Relaxed structures from a DFT study of interstitial F at the coincidence interface of tetragonal MoSi2(110) with Ru(0001)

They can include metastable forms and reference structures, such as a clean host or a free molecule. Learned potentials proposed many of the starting structures, and made any amorphous part.

A periodic cell (FMo42Ru76Si84), relaxed in r2SCAN with the first 40 atoms held:
203
Lattice="11.2827 3.9183 0 2.2264 11.755 0 -0.1415 0.4858 22.0889" pbc="T T T"
Ru 4.517 6.763 18.339
Ru 7.718 11.385 18.328
Ru 2.118 11.882 18.348
Ru 8.414 4.146 18.404
Ru 5.794 4.339 18.433
Ru 3.049 4.601 18.406
Ru 10.044 6.391 18.44
Ru 10.327 11.201 18.42
Ru 9.198 13.716 18.431
Ru 4.152 2.087 18.53
Ru 1.459 2.294 18.458
Ru 1.868 7.049 18.457
Ru 11.603 8.72 18.48
Ru 8.821 8.961 18.473
Ru 7.291 6.722 18.571
Ru 6.128 9.218 18.63
Ru 3.401 9.275 18.559
Ru 4.854 11.588 18.589
Ru 11.992 13.379 18.613
Si 0.218 2.161 20.59
Si 4.746 4.825 20.564
Si 9.343 4.796 20.554
Si 2.537 6.048 20.6
Si 4.74 10 20.601
Si 9.266 10.03 20.606
Si 9.257 12.56 20.561
Mo 2.497 3.477 20.746
Mo 4.809 7.426 20.72
Si 2.464 8.647 20.668
Si 7.117 8.63 20.689
Mo 2.495 11.251 20.725
Mo 6.958 11.342 20.727
Mo 11.532 11.267 20.733
Si 4.717 12.712 20.682
Si 4.84 2.19 20.785
Mo 7.038 3.479 20.784
Si 7.064 5.976 20.786
Mo 9.29 7.379 20.767
Si 11.446 14.008 20.783
Si 11.501 8.676 20.881
Si 3.799 6.26 0.83
Si 6.024 10.171 0.837
Si 3.756 11.463 0.844
Si 8.266 11.474 0.836
Si 1.528 2.332 0.867
Si 6.071 2.344 0.895
Si 3.786 3.636 0.855
Si 8.313 3.634 0.862
Mo 1.54 4.949 0.878
Mo 6.039 4.949 0.884
Mo 10.57 4.937 0.885
Si 8.315 6.25 0.878
Si 1.512 7.549 0.857
Si 10.528 7.541 0.912
Si 6.04 7.558 0.856
Mo 3.782 8.854 0.861
Mo 8.284 8.875 0.865
Si 10.551 10.172 0.853
Mo 6.01 12.785 0.872
Mo 10.538 12.761 0.875
Si 12.813 14.084 0.87
Si 0.4 1.668 3.123
Mo 2.664 2.987 3.131
Mo 7.186 2.984 3.133
Si 4.928 4.297 3.13
Si 9.454 4.296 3.126
Si 2.651 5.592 3.126
Si 7.161 5.59 3.12
Mo 4.913 6.904 3.123
Mo 9.429 6.906 3.135
Si 2.666 8.216 3.111
Si 7.178 8.221 3.108
Si 11.704 8.218 3.13
Si 4.894 9.51 3.111
Si 9.414 9.517 3.112
Mo 2.646 10.82 3.128
Mo 7.159 10.825 3.125
Mo 11.68 10.822 3.127
Si 4.907 12.134 3.126
Si 9.424 12.133 3.122
Si 7.137 13.429 3.128
Si 11.659 13.424 3.116
Si 1.552 2.341 5.398
Si 6.07 2.346 5.394
Si 3.779 3.634 5.399
Si 8.306 3.635 5.386
Mo 1.533 4.946 5.382
Mo 6.052 4.945 5.379
Mo 10.572 4.943 5.388
Si 3.788 6.254 5.362
Si 8.321 6.252 5.383
Si 10.557 7.548 5.387
Si 1.518 7.553 5.378
Si 6.025 7.55 5.363
Mo 3.78 8.867 5.377
Mo 8.307 8.867 5.364
Si 6.046 10.186 5.38
Si 10.573 10.181 5.38
Si 3.766 11.472 5.385
Si 8.277 11.477 5.378
Mo 6.027 12.788 5.385
Mo 10.545 12.786 5.379
Si 12.819 14.095 5.384
Si 7.227 8.242 7.545
Mo 7.19 3.008 7.642
Si 7.174 5.592 7.637
Mo 4.898 6.897 7.591
Mo 9.449 6.893 7.639
Si 4.912 9.518 7.634
Si 9.437 9.528 7.615
Mo 2.665 10.818 7.65
Mo 7.161 10.835 7.625
Mo 11.691 10.824 7.626
Si 9.419 12.141 7.643
Si 7.141 13.444 7.647
Si 11.657 13.422 7.62
Si 0.421 1.676 7.676
Mo 2.663 2.994 7.657
Si 4.932 4.301 7.654
Si 9.464 4.291 7.672
Si 2.642 5.59 7.679
Si 2.657 8.213 7.658
Si 11.694 8.211 7.655
Si 4.915 12.147 7.673
Si 6.079 7.59 9.569
Mo 8.321 8.901 9.789
Si 10.533 10.282 9.824
Mo 10.538 12.777 9.831
Si 8.357 14.019 9.839
Si 12.741 14.06 9.817
Si 3.826 3.7 9.942
Mo 1.498 4.911 9.891
Mo 10.619 4.904 9.884
Mo 6.038 5.013 9.874
Si 8.36 6.179 9.939
Si 10.485 7.615 9.925
Mo 3.812 8.834 9.869
Si 3.808 11.37 9.934
Mo 6.033 12.844 9.887
Si 1.55 2.325 10.015
Si 3.784 6.286 10.03
Si 6.077 10.233 9.989
Si 8.261 11.479 10.006
Si 8.315 3.685 10.051
Si 1.56 7.51 10.058
F 7.3 8.189 11.617
Ru 5.475 7.302 11.821
Ru 5.572 2.86 12.022
Ru 2.881 3.029 12.031
Ru 11.467 7.014 12.017
Ru 10.267 9.52 12.028
Ru 3.636 12.462 12.035
Ru 8.931 7.125 12.141
Ru 2.129 10.208 12.073
Ru 7.229 5.035 12.204
Ru 4.392 5.136 12.243
Ru 4.801 10.025 12.152
Ru 7.548 10.11 12.155
Ru 11.735 11.895 12.176
Ru 9.145 12.123 12.224
Ru 10.586 14.315 12.192
Ru 9.885 4.796 12.32
Ru 1.737 5.55 12.295
Ru 3.106 7.794 12.294
Ru 6.343 12.266 12.313
Ru 7.28 6.658 14.236
Ru 11.561 8.689 14.249
Ru 8.817 8.897 14.241
Ru 6.081 9.11 14.233
Ru 10.373 11.117 14.238
Ru 4.196 2.119 14.27
Ru 1.49 2.297 14.266
Ru 5.788 4.368 14.288
Ru 2.971 4.532 14.281
Ru 10.083 6.434 14.283
Ru 4.532 6.829 14.275
Ru 3.381 9.344 14.3
Ru 4.89 11.592 14.288
Ru 2.195 11.773 14.265
Ru 11.943 13.458 14.256
Ru 9.149 13.706 14.257
Ru 8.452 4.148 14.35
Ru 1.783 7.08 14.355
Ru 7.651 11.406 14.352
Ru 9.898 4.859 16.303
Ru 4.441 5.22 16.289
Ru 8.72 7.338 16.342
Ru 9.105 12.101 16.289
Ru 5.604 2.787 16.376
Ru 2.893 2.987 16.357
Ru 7.169 5.133 16.387
Ru 1.696 5.48 16.396
Ru 11.471 7.122 16.381
Ru 5.983 7.548 16.365
Ru 3.254 7.772 16.364
Ru 10.239 9.57 16.365
Ru 7.503 9.768 16.356
Ru 4.805 10.004 16.374
Ru 2.067 10.216 16.386
Ru 11.771 11.875 16.352
Ru 6.31 12.285 16.391
Ru 3.606 12.473 16.363
Ru 10.64 14.298 16.378

A periodic cell (FMo42Ru76Si84), relaxed in r2SCAN with the first 40 atoms held:
203
Lattice="11.2827 3.9183 0 2.2264 11.755 0 -0.1415 0.4858 22.0889" pbc="T T T"
Ru 4.517 6.763 18.339
Ru 7.718 11.385 18.328
Ru 2.118 11.882 18.348
Ru 8.414 4.146 18.404
Ru 5.794 4.339 18.433
Ru 3.049 4.601 18.406
Ru 10.044 6.391 18.44
Ru 10.327 11.201 18.42
Ru 9.198 13.716 18.431
Ru 4.152 2.087 18.53
Ru 1.459 2.294 18.458
Ru 1.868 7.049 18.457
Ru 11.603 8.72 18.48
Ru 8.821 8.961 18.473
Ru 7.291 6.722 18.571
Ru 6.128 9.218 18.63
Ru 3.401 9.275 18.559
Ru 4.854 11.588 18.589
Ru 11.992 13.379 18.613
Si 0.218 2.161 20.59
Si 4.746 4.825 20.564
Si 9.343 4.796 20.554
Si 2.537 6.048 20.6
Si 4.74 10 20.601
Si 9.266 10.03 20.606
Si 9.257 12.56 20.561
Mo 2.497 3.477 20.746
Mo 4.809 7.426 20.72
Si 2.464 8.647 20.668
Si 7.117 8.63 20.689
Mo 2.495 11.251 20.725
Mo 6.958 11.342 20.727
Mo 11.532 11.267 20.733
Si 4.717 12.712 20.682
Si 4.84 2.19 20.785
Mo 7.038 3.479 20.784
Si 7.064 5.976 20.786
Mo 9.29 7.379 20.767
Si 11.446 14.008 20.783
Si 11.501 8.676 20.881
Si 3.797 6.265 0.828
Si 6.021 10.177 0.838
Si 3.753 11.467 0.844
Si 8.263 11.479 0.837
Si 1.525 2.335 0.866
Si 6.067 2.348 0.895
Si 3.784 3.64 0.854
Si 8.31 3.637 0.863
Mo 10.566 4.94 0.883
Mo 1.537 4.953 0.873
Mo 6.036 4.953 0.883
Si 8.31 6.253 0.879
Si 10.522 7.544 0.908
Si 1.509 7.553 0.856
Si 6.039 7.564 0.853
Mo 3.779 8.859 0.861
Mo 8.281 8.881 0.864
Si 10.546 10.177 0.853
Mo 6.006 12.79 0.871
Mo 10.535 12.765 0.875
Si 12.81 14.088 0.871
Si 0.392 1.676 3.123
Mo 2.658 2.995 3.128
Mo 7.18 2.99 3.135
Si 4.924 4.304 3.129
Si 9.446 4.303 3.126
Si 2.645 5.601 3.115
Si 7.155 5.598 3.122
Mo 4.91 6.914 3.116
Mo 9.421 6.912 3.131
Si 2.659 8.226 3.109
Si 7.173 8.231 3.109
Si 11.691 8.223 3.11
Si 4.889 9.52 3.113
Si 9.407 9.525 3.114
Mo 2.639 10.828 3.127
Mo 7.152 10.837 3.126
Mo 11.672 10.829 3.124
Si 4.9 12.144 3.126
Si 9.417 12.14 3.125
Si 7.131 13.438 3.129
Si 11.652 13.43 3.118
Mo 1.512 4.95 5.35
Si 3.807 6.282 5.326
Si 1.539 2.354 5.396
Si 6.064 2.361 5.4
Si 3.777 3.645 5.397
Si 8.297 3.646 5.39
Mo 6.044 4.954 5.376
Mo 10.563 4.954 5.384
Si 8.31 6.264 5.382
Si 1.507 7.569 5.378
Si 6.029 7.57 5.373
Si 10.539 7.557 5.392
Mo 3.769 8.882 5.372
Mo 8.301 8.88 5.359
Si 6.041 10.199 5.383
Si 10.558 10.187 5.384
Si 3.756 11.484 5.384
Si 8.267 11.487 5.388
Mo 6.014 12.81 5.39
Mo 10.54 12.789 5.387
Si 12.81 14.106 5.384
Si 2.637 5.606 7.448
Mo 7.174 3.021 7.644
Si 7.174 5.611 7.647
Mo 4.951 6.947 7.554
Mo 9.435 6.905 7.632
Si 7.204 8.254 7.554
Si 4.909 9.544 7.636
Si 9.401 9.532 7.635
Mo 2.646 10.836 7.636
Mo 7.152 10.855 7.62
Si 11.648 13.435 7.62
Si 7.129 13.463 7.647
Si 0.405 1.69 7.674
Mo 2.639 3.034 7.676
Si 9.445 4.31 7.674
Si 4.906 4.351 7.69
Si 2.67 8.198 7.682
Si 11.676 8.227 7.663
Mo 11.689 10.814 7.65
Si 4.907 12.155 7.663
Si 9.398 12.152 7.656
F 3.092 5.838 9.534
Si 6.149 7.638 9.65
Mo 3.777 8.944 9.85
Mo 8.277 8.901 9.836
Si 10.488 10.293 9.838
Mo 10.525 12.792 9.833
Si 8.363 14.001 9.835
Si 12.722 14.12 9.818
Mo 10.609 4.925 9.879
Mo 6.085 4.976 9.887
Si 10.393 7.597 9.921
Si 3.807 11.425 9.905
Mo 6.02 12.827 9.883
Si 1.546 2.338 10.014
Si 3.959 3.56 10.009
Mo 1.306 4.861 9.997
Si 8.313 6.217 10.01
Si 8.332 3.699 10.07
Si 1.476 7.675 10.069
Si 6.064 10.198 10.051
Si 8.222 11.461 10.054
Si 4.271 6.615 10.503
Ru 5.599 2.825 12.032
Ru 2.862 3.052 12.044
Ru 11.431 7.014 11.98
Ru 10.276 9.515 12.037
Ru 3.634 12.474 12.034
Ru 8.73 7.276 12.14
Ru 5.989 7.515 12.132
Ru 2.123 10.227 12.091
Ru 7.242 5.025 12.225
Ru 3.151 7.758 12.231
Ru 7.511 9.836 12.191
Ru 4.807 10.02 12.182
Ru 11.741 11.892 12.215
Ru 9.138 12.084 12.215
Ru 10.584 14.28 12.197
Ru 9.847 4.85 12.292
Ru 4.438 5.159 12.252
Ru 1.72 5.529 12.318
Ru 6.375 12.175 12.266
Ru 4.199 2.086 14.25
Ru 7.296 6.657 14.246
Ru 6.082 9.104 14.248
Ru 10.376 11.105 14.246
Ru 2.184 11.793 14.245
Ru 1.476 2.303 14.253
Ru 5.802 4.348 14.306
Ru 2.988 4.534 14.289
Ru 10.048 6.467 14.254
Ru 4.56 6.844 14.261
Ru 11.558 8.682 14.273
Ru 8.833 8.898 14.272
Ru 3.377 9.338 14.299
Ru 7.652 11.366 14.327
Ru 4.894 11.596 14.275
Ru 11.952 13.454 14.263
Ru 9.146 13.684 14.259
Ru 8.462 4.136 14.353
Ru 1.814 7.077 14.357
Ru 9.904 4.869 16.293
Ru 4.452 5.23 16.286
Ru 9.099 12.091 16.282
Ru 5.599 2.77 16.374
Ru 2.896 2.981 16.353
Ru 7.174 5.124 16.395
Ru 1.705 5.476 16.39
Ru 11.462 7.118 16.379
Ru 8.719 7.333 16.358
Ru 5.985 7.547 16.388
Ru 3.269 7.771 16.364
Ru 10.25 9.575 16.386
Ru 7.504 9.769 16.362
Ru 4.793 10.01 16.38
Ru 2.069 10.222 16.381
Ru 11.776 11.873 16.355
Ru 6.315 12.274 16.381
Ru 3.603 12.478 16.351
Ru 10.642 14.292 16.379

A slab (FMo42Ru76Si84), relaxed in r2SCAN with the first 40 atoms held:
203
Lattice="11.2827 3.9183 0 2.2264 11.755 0 0 0 32.8" pbc="T T F"
Ru 11.174 4.045 12.641
Ru 4.517 6.763 12.632
Ru 7.718 11.385 12.621
Ru 8.414 4.146 12.697
Ru 5.794 4.339 12.726
Ru 3.049 4.601 12.699
Ru 10.044 6.391 12.733
Ru 10.327 11.201 12.713
Ru 9.198 13.716 12.724
Ru 4.152 2.087 12.823
Ru 1.459 2.294 12.751
Ru 1.868 7.049 12.75
Ru 11.603 8.72 12.773
Ru 8.821 8.961 12.766
Ru 7.291 6.722 12.864
Ru 6.128 9.218 12.923
Ru 3.401 9.275 12.852
Ru 4.854 11.588 12.882
Ru 11.992 13.379 12.906
Si 9.343 4.796 14.847
Si 4.746 4.825 14.857
Si 2.537 6.048 14.893
Si 11.501 6.079 14.883
Si 4.74 10 14.894
Si 9.266 10.03 14.899
Si 9.257 12.56 14.854
Si 2.491 0.957 14.975
Mo 2.497 3.477 15.039
Mo 4.809 7.426 15.013
Si 2.464 8.647 14.961
Si 7.117 8.63 14.982
Mo 2.495 11.251 15.018
Mo 6.958 11.342 15.02
Mo 11.532 11.267 15.026
Si 4.84 2.19 15.078
Mo 7.038 3.479 15.077
Si 7.064 5.976 15.079
Mo 9.29 7.379 15.06
Si 11.446 14.008 15.076
Si 11.501 8.676 15.174
Ru 1.372 0.729 6.511
Ru 5.635 2.796 6.506
Ru 2.914 2.999 6.504
Ru 9.909 4.867 6.518
Ru 7.189 5.071 6.51
Ru 4.447 5.258 6.515
Ru 1.715 5.476 6.504
Ru 11.454 7.127 6.505
Ru 8.716 7.33 6.509
Ru 5.991 7.541 6.51
Ru 3.256 7.749 6.511
Ru 10.263 9.6 6.506
Ru 7.521 9.808 6.509
Ru 4.792 10.016 6.499
Ru 2.057 10.22 6.51
Ru 11.8 11.877 6.505
Ru 9.079 12.08 6.517
Ru 6.332 12.277 6.51
Ru 10.61 14.334 6.507
Ru 4.211 2.1 8.54
Ru 1.479 2.311 8.54
Ru 11.229 3.955 8.535
Ru 8.477 4.163 8.547
Ru 5.771 4.367 8.541
Ru 3.005 4.572 8.527
Ru 10.03 6.457 8.531
Ru 7.293 6.657 8.547
Ru 4.568 6.859 8.533
Ru 1.827 7.06 8.54
Ru 11.568 8.707 8.527
Ru 8.835 8.914 8.539
Ru 6.091 9.121 8.54
Ru 3.371 9.335 8.532
Ru 10.39 11.171 8.527
Ru 7.628 11.384 8.539
Ru 4.909 11.585 8.537
Ru 11.925 13.449 8.547
Ru 9.183 13.671 8.54
Ru 1.383 0.716 10.646
Ru 2.902 2.999 10.631
Ru 9.895 4.87 10.579
Ru 4.45 5.242 10.569
Ru 8.72 7.34 10.645
Ru 3.259 7.77 10.639
Ru 7.504 9.788 10.649
Ru 11.8 11.869 10.638
Ru 9.089 12.091 10.573
Ru 5.611 2.781 10.662
Ru 7.18 5.115 10.666
Ru 1.713 5.489 10.664
Ru 11.46 7.13 10.671
Ru 5.987 7.552 10.669
Ru 10.257 9.593 10.675
Ru 4.789 10.015 10.657
Ru 2.063 10.216 10.676
Ru 6.318 12.281 10.669
Ru 10.644 14.311 10.664
Si 3.641 4.119 17.242
Si 8.167 4.116 17.248
Si 3.655 6.744 17.219
Si 5.894 8.04 17.247
Si 5.88 10.653 17.225
Si 10.405 10.654 17.243
Si 3.61 11.944 17.23
Si 12.649 11.949 17.246
Si 8.121 11.956 17.225
Mo 3.638 1.512 17.259
Si 1.383 2.814 17.252
Si 5.927 2.826 17.28
Mo 1.395 5.431 17.267
Mo 5.894 5.433 17.273
Mo 10.424 5.418 17.276
Si 8.169 6.734 17.266
Si 10.381 8.025 17.3
Mo 3.636 9.337 17.254
Mo 8.138 9.358 17.258
Mo 10.393 13.244 17.264
Si 12.668 14.566 17.258
Si 4.763 2.153 19.517
Mo 2.518 3.465 19.523
Mo 7.036 3.465 19.527
Si 4.781 4.78 19.521
Si 9.302 4.775 19.516
Si 2.505 6.075 19.527
Si 7.014 6.072 19.515
Si 11.533 6.067 19.512
Mo 4.765 7.384 19.524
Mo 9.28 7.386 19.531
Si 2.517 8.694 19.506
Si 7.028 8.702 19.511
Si 11.554 8.699 19.523
Si 4.748 9.989 19.506
Si 9.261 9.994 19.517
Mo 2.497 11.299 19.524
Mo 7.01 11.305 19.52
Mo 11.53 11.301 19.524
Si 4.757 12.612 19.517
Si 9.276 12.611 19.518
Si 11.511 13.902 19.51
Mo 3.648 1.509 21.784
Si 1.396 2.818 21.779
Si 5.915 2.816 21.781
Si 3.635 4.115 21.78
Si 8.156 4.113 21.785
Mo 1.383 5.424 21.783
Mo 5.899 5.424 21.783
Mo 10.417 5.426 21.782
Si 3.646 6.736 21.785
Si 8.16 6.734 21.785
Si 5.885 8.032 21.777
Si 10.403 8.033 21.788
Mo 3.631 9.341 21.78
Mo 8.148 9.341 21.781
Si 5.892 10.653 21.779
Si 10.413 10.651 21.779
Si 3.615 11.949 21.78
Si 8.13 11.949 21.778
Si 12.652 11.948 21.777
Mo 10.397 13.257 21.783
Si 12.659 14.57 21.778
Mo 2.505 3.483 24.039
Mo 7.033 3.468 24.026
Mo 4.764 7.381 24.032
Mo 9.284 7.384 24.033
Mo 2.495 11.301 24.025
Mo 7.014 11.297 24.025
Mo 11.543 11.283 24.038
Si 4.764 2.145 24.059
Si 4.79 4.779 24.056
Si 9.306 4.781 24.067
Si 2.49 6.064 24.078
Si 7.012 6.067 24.071
Si 11.529 6.065 24.056
Si 2.52 8.7 24.054
Si 7.035 8.698 24.069
Si 11.56 8.702 24.079
Si 4.742 9.984 24.064
Si 9.258 9.986 24.055
Si 4.768 12.612 24.06
Si 9.283 12.62 24.058
Si 11.506 13.908 24.059
Mo 3.649 1.504 26.206
Mo 5.887 5.416 26.215
Mo 10.427 5.434 26.214
Mo 3.622 9.331 26.212
Mo 8.161 9.349 26.214
Mo 10.399 13.26 26.206
Si 1.434 2.77 26.28
Si 5.935 2.823 26.304
Si 3.656 4.056 26.28
Si 8.134 4.111 26.304
Si 8.179 6.745 26.325
Si 3.691 6.758 26.275
Si 5.869 8.02 26.324
Si 10.357 8.008 26.276
Si 5.914 10.653 26.303
Si 10.393 10.708 26.279
Si 3.599 11.927 26.307
Si 8.113 11.941 26.302
Si 12.615 11.995 26.279
Si 12.676 14.592 26.307
Mo 1.383 5.424 26.437
F 1.384 5.42 28.355

A slab (FMo42Ru76Si84), relaxed in r2SCAN with the first 40 atoms held:
203
Lattice="11.2827 3.9183 0 2.2264 11.755 0 0 0 32.8" pbc="T T F"
Ru 11.174 4.045 12.641
Ru 4.517 6.763 12.632
Ru 7.718 11.385 12.621
Ru 8.414 4.146 12.697
Ru 5.794 4.339 12.726
Ru 3.049 4.601 12.699
Ru 10.044 6.391 12.733
Ru 10.327 11.201 12.713
Ru 9.198 13.716 12.724
Ru 4.152 2.087 12.823
Ru 1.459 2.294 12.751
Ru 1.868 7.049 12.75
Ru 11.603 8.72 12.773
Ru 8.821 8.961 12.766
Ru 7.291 6.722 12.864
Ru 6.128 9.218 12.923
Ru 3.401 9.275 12.852
Ru 4.854 11.588 12.882
Ru 11.992 13.379 12.906
Si 9.343 4.796 14.847
Si 4.746 4.825 14.857
Si 2.537 6.048 14.893
Si 11.501 6.079 14.883
Si 4.74 10 14.894
Si 9.266 10.03 14.899
Si 9.257 12.56 14.854
Si 2.491 0.957 14.975
Mo 2.497 3.477 15.039
Mo 4.809 7.426 15.013
Si 2.464 8.647 14.961
Si 7.117 8.63 14.982
Mo 2.495 11.251 15.018
Mo 6.958 11.342 15.02
Mo 11.532 11.267 15.026
Si 4.84 2.19 15.078
Mo 7.038 3.479 15.077
Si 7.064 5.976 15.079
Mo 9.29 7.379 15.06
Si 11.446 14.008 15.076
Si 11.501 8.676 15.174
Ru 1.372 0.729 6.511
Ru 5.635 2.796 6.507
Ru 2.915 2.999 6.504
Ru 9.909 4.867 6.518
Ru 7.189 5.072 6.51
Ru 4.447 5.258 6.514
Ru 1.715 5.476 6.504
Ru 11.454 7.127 6.505
Ru 8.716 7.33 6.509
Ru 5.991 7.541 6.51
Ru 3.256 7.749 6.511
Ru 10.263 9.6 6.506
Ru 7.521 9.809 6.509
Ru 4.792 10.016 6.499
Ru 2.057 10.22 6.51
Ru 11.8 11.878 6.505
Ru 9.079 12.08 6.518
Ru 6.333 12.277 6.51
Ru 10.61 14.334 6.508
Ru 4.211 2.101 8.541
Ru 1.479 2.312 8.54
Ru 11.229 3.955 8.535
Ru 8.477 4.163 8.547
Ru 5.771 4.367 8.541
Ru 3.005 4.573 8.527
Ru 10.03 6.458 8.531
Ru 7.293 6.657 8.547
Ru 4.568 6.859 8.534
Ru 1.827 7.06 8.54
Ru 11.568 8.707 8.527
Ru 8.835 8.914 8.539
Ru 6.091 9.121 8.54
Ru 3.371 9.335 8.532
Ru 10.39 11.171 8.528
Ru 7.628 11.384 8.539
Ru 4.909 11.586 8.537
Ru 11.926 13.449 8.547
Ru 9.183 13.671 8.54
Ru 1.383 0.717 10.646
Ru 2.902 2.999 10.631
Ru 9.895 4.87 10.579
Ru 4.45 5.242 10.569
Ru 8.72 7.341 10.645
Ru 3.259 7.77 10.639
Ru 7.504 9.788 10.649
Ru 11.8 11.87 10.638
Ru 9.089 12.091 10.573
Ru 5.611 2.781 10.662
Ru 7.18 5.116 10.666
Ru 1.713 5.49 10.664
Ru 11.46 7.13 10.671
Ru 5.987 7.553 10.669
Ru 10.257 9.593 10.675
Ru 4.789 10.015 10.657
Ru 2.063 10.216 10.676
Ru 6.318 12.282 10.669
Ru 10.644 14.311 10.664
Si 3.641 4.119 17.243
Si 8.167 4.116 17.25
Si 3.655 6.745 17.22
Si 5.895 8.041 17.248
Si 5.88 10.654 17.227
Si 10.404 10.655 17.244
Si 3.61 11.944 17.232
Si 12.649 11.95 17.247
Si 8.12 11.956 17.229
Mo 3.637 1.513 17.258
Si 1.382 2.814 17.252
Si 5.926 2.826 17.281
Mo 1.395 5.432 17.265
Mo 5.893 5.433 17.27
Mo 10.423 5.418 17.273
Si 8.168 6.734 17.267
Si 10.381 8.025 17.3
Mo 3.636 9.338 17.252
Mo 8.138 9.358 17.256
Mo 10.393 13.243 17.263
Si 12.667 14.566 17.259
Si 4.764 2.153 19.519
Mo 2.516 3.468 19.52
Mo 7.036 3.464 19.524
Si 4.78 4.78 19.522
Si 9.301 4.775 19.516
Si 2.506 6.077 19.524
Si 7.013 6.072 19.515
Si 11.533 6.068 19.512
Mo 4.766 7.385 19.521
Mo 9.279 7.386 19.527
Si 2.517 8.696 19.508
Si 7.028 8.704 19.513
Si 11.552 8.7 19.521
Si 4.749 9.991 19.511
Si 9.261 9.995 19.52
Mo 2.496 11.299 19.52
Mo 7.01 11.306 19.52
Mo 11.53 11.3 19.522
Si 4.758 12.612 19.519
Si 9.273 12.611 19.521
Si 11.509 13.902 19.513
Mo 3.649 1.511 21.779
Si 1.394 2.817 21.778
Si 5.913 2.815 21.787
Si 3.636 4.114 21.78
Si 8.154 4.113 21.782
Mo 1.381 5.427 21.777
Mo 5.899 5.423 21.778
Mo 10.416 5.424 21.775
Si 3.645 6.738 21.78
Si 8.159 6.733 21.785
Si 5.884 8.035 21.777
Si 10.401 8.034 21.783
Mo 3.63 9.344 21.776
Mo 8.149 9.341 21.779
Si 5.897 10.657 21.801
Si 10.407 10.655 21.785
Si 3.617 11.949 21.779
Si 8.131 11.951 21.786
Si 12.65 11.953 21.777
Mo 10.391 13.26 21.782
Si 12.658 14.57 21.776
Mo 2.512 3.468 24.019
Mo 7.033 3.467 24.026
Mo 4.761 7.381 24.02
Mo 9.28 7.38 24.022
Mo 2.494 11.301 24.018
Mo 7.004 11.297 24.025
Mo 11.531 11.303 24.024
Si 4.761 2.137 24.069
Si 4.785 4.778 24.059
Si 9.305 4.779 24.063
Si 2.491 6.07 24.059
Si 7.009 6.068 24.067
Si 11.53 6.067 24.061
Si 2.52 8.701 24.062
Si 7.036 8.7 24.064
Si 11.549 8.702 24.057
Si 4.747 9.988 24.069
Si 9.246 9.993 24.07
Si 4.767 12.619 24.063
Si 9.274 12.613 24.098
Si 11.509 13.907 24.057
Mo 3.637 1.523 26.224
Mo 1.373 5.431 26.216
Mo 5.892 5.419 26.221
Mo 10.42 5.424 26.218
Mo 3.639 9.343 26.221
Mo 8.152 9.323 26.224
Mo 10.421 13.277 26.219
Si 1.412 2.837 26.288
Si 5.935 2.79 26.271
Si 3.61 4.114 26.281
Si 8.126 4.112 26.293
Si 3.66 6.748 26.286
Si 8.188 6.737 26.293
Si 5.866 8.018 26.278
Si 10.389 8.02 26.28
Si 5.949 10.688 26.309
Si 10.399 10.686 26.27
Si 3.598 11.935 26.28
Si 12.638 11.937 26.291
Si 12.685 14.585 26.289
Si 8.121 11.945 26.673
F 8.264 12.03 28.319
